Hf₂CN₄(112̄0) [No. 164], d_slab = 7.0 Å by DFT-HSE06 => calculated band gap 3.11 eV
Pt₂Au(0001) [No. 164], d_slab = 20.9 Å by EAM (force field) => surface energy 1.64 J/m2
Al₂AsSb [No. 8], antimony-site tellurium (site 2 of 3), 1-in-8 replacement by MS-PBEl (remark: doubtful) => density of states within about 0.4 eV of the Fermi level 0.268 states/eV per atom
Sr₂Ir₃AgSn₄ [No. 115], neutral iridium antisite on the tin site (site 2 of 3), 30-atom host supercell, chemical potentials taken from the elemental phases by r2SCAN+SOC (remark: doubtful: it includes the strain energy of another functional's geometry) => defect formation energy 1.53 eV